clean W(110) vs. a-Si3N4, σ(NH2) = 4.3 nm⁻², σ(NH) = 4.3 nm⁻², initial uptake of tetrakis(dimethylamido)hafnium after the inhibitor 2,2,6,6-tetramethyl-3,5-heptanedione (enol) (100 Pa; a layer with a one-molecule gap in each cell wherever it stays), precursor at 10 Pa / transition-state theory on r2SCAN+rVV10 (no better than guessing on published processes) (remark: this method missed its lab check on sticking probabilities; first steps on ideal surfaces, not a film's selectivity; one patch of a glass that a learned potential made; the slab has a lower form; this approach missed its lab check on selectivity; uptake on W(110) may be too high) / log10 of the relative uptake rate on W(110) versus Si3N4 at 150 °C 0.8 / log10 of the relative uptake rate on W(110) versus Si3N4 at 250 °C 2.3 / log10 of the relative uptake rate on W(110) versus Si3N4 at 350 °C 3.5